| Crystal | Symmetry | System | Method | Result | experimental value |
|---|---|---|---|---|---|
| Fe2 O6 Ru1 Sc1 | R3, rhombohedral | shear strain of +0.75% between the [0001] and [11-20] directions | GGA-PBEsol | largest spin moment on one atom 3.509 μB; energy relative to the unstrained cell 0.070 meV/atom; shear stress 0.327 GPa | - |
| Ga1 P1 | R-3m, rhombohedral | biaxial ε∥ = +1%, (11-20) plane | GGA-PBEsol | hole mass (harmonic mean over directions) 0.210 m_e; energy relative to the unstrained cell 2.260 meV/atom; mean in-plane stress, positive in tension 1.770 GPa | unstrained Ga1 P1 (F-43m): hole mass = 0.6 m_e (single value) |